| Crystal | Symmetry | System | Method | Remark | Result |
|---|---|---|---|---|---|
| Y₂Sc₂InN₅ | #166 | - | DFT-LDA | - | calculated largest E_g near the Fermi energy 0.501 eV; calculated E_gap (HOMO-LUMO) 0.501 eV |
| MoSeTe | #187 | bismuth substitutional on molybdenum (Bi_Mo) (next to 6 Se), 1 out of 8 | DFT-LDA | doubtful: it includes the strain energy of another functional's geometry | substitution energy 3.89 eV |
| NbS2 | P63/mmc | sheet, 4 layers | DFT-LDA | - | D(E) averaged from about 0.2 eV below to about 0.2 eV above E_F 0.845 states/eV per atom |
| ordered WGe₀.₅Si₁.₅ | #6 | neutral tungsten vacancy (V_W) (next to 1 Ge and 9 Si), 24-atom supercell, referenced to the pure elements | SevenNet-l3i5 (machine-learned potential) | - | formation energy 2.94 eV |
| TiSi₆C₇ | #160 | aluminum substitutional on silicon (Al_Si) (site 6 of 6), 5.56% Al-doped | r²SCAN+rVV10 | doubtful | total spin magnetic moment of the cell 0.360 Bohr magnetons; maximum local spin moment 0.037 Bohr magnetons |
| ordered Mg₀.₂Hg₀.₈Te | #119 | - | DFT (PBEsol) | - | formation energy per atom -0.27 eV atom⁻¹ |
| ordered PdSi₀.₂₅Ge₀.₇₅ | #146 | - | revPBE | doubtful: the average over energy may be far from the value at the Fermi level itself, and can even change the other way | D(E) averaged from about 0.4 eV below to about 0.4 eV above E_F 0.378 states/eV per atom |
| GeSi3 | Pmma | (110) surface, 6.9 Å film, hydrogen-capped | r2SCAN meta-GGA | - | calculated E_g (direct) 2.166 eV |
| InGa2Al4PAs6 | Cm | - | DFT (PBE) | - | ρ_calc 4.172 g/cm³; ⟨d_NN⟩ 2.468 Å; lattice constant a 13.52 Å; cell length b 4.074 Å; lattice parameter c 12.24 Å; lattice parameter β (conventional cell) 95.70 deg |
| Ti3CN2 | P-3m1 | P substituting for N, 25% P | BLYP | - | D(E) averaged from about 0.4 eV below to about 0.4 eV above E_F 0.419 states/eV per atom |
| TaWSe₄ | #187 | tellurium substitutional on selenium (Te_Se) (next to 3 Ta), 1 out of 16 | rev-vdW-DF2 | - | D(E) averaged from about 0.4 eV below to about 0.4 eV above E_F 0.367 states/eV per atom |
| ordered Mg₀.₂Cd₀.₈Se₀.₆Te₀.₄ | #160 | (112̄0) facet, 6.6 Å thick layer | LAK | doubtful: it includes the strain energy of another functional's geometry | surface formation energy 0.36 J/m2 |
| 1T-SnSSe | - | 2D slab, 3L | r²SCAN+D3(BJ) | doubtful | valence band maximum below the vacuum level 5.99 eV |
| ordered Ba₀.₅Sr₀.₅Zr₀.₅Ti₀.₅O₃ | #25 | - | rigid-ion Morse (force field) | doubtful | bulk modulus B_0 172 GPa |
| ordered In₀.₅Ga₀.₅P₀.₅As₀.₅ | #25 | -1% (100) epitaxial strain, {100} in tetragonal indexing | DFT (PBE) | - | lattice constant a 4.097 Å; cell length b 4.135 Å; lattice parameter c 5.821 Å |
| HfZr₂CN₂ | #71 | - | vdW-DF-cx | doubtful: it includes the strain energy of another functional's geometry | formation energy per atom -1.86 eV atom⁻¹ |
| HgSb₂O₆ | #162 | - | DFT (PBE) | - | calculated largest E_g near the Fermi energy 0.484 eV; calculated E_gap (HOMO-LUMO) 0.484 eV |
| Si₄GeC₃ | #215 | nitrogen substitutional on germanium (N_Ge), 1 out of 4 | BLYP | - | D(E) averaged from about 0.4 eV below to about 0.4 eV above E_F 0.046 states/eV per atom |
| ordered Al₀.₈In₀.₂As₀.₆Sb₀.₄ | #8 | - | PBEsol+D3(BJ) | - | calculated VBM–CBM gap 1.09 eV |
| ScIn2AlO6 | R3 | Pb substituting for Sc, 1 in 4 | r2SCAN meta-GGA | - | maximum local spin moment 0.241 Bohr magnetons |
| cryolite-type Na₃ScCl₆ | - | (010) facet, 10.8 Å thick layer | r2SCAN meta-GGA | - | electron affinity (EA) 3.61 eV |
| MnPdGe | #189 | (101̄0) facet, 4.1 Å thick layer | DFT (PBEsol) | - | WF 4.47 eV |
| ZrTiN2 | R-3m | V substituting for Ti, 1 in 7 | DFT (PBEsol) | - | substitution energy 1.61 eV |
| Nb₂SnWS₄Se₄ | #25 | - | PBE+D3(BJ) | - | ρ_calc 6.295 g/cm³; ⟨d_NN⟩ 2.522 Å; lattice constant a 3.407 Å; cell length b 12.14 Å; lattice parameter c 5.948 Å; avg. distance from W to its 6 NNs 2.555 Å |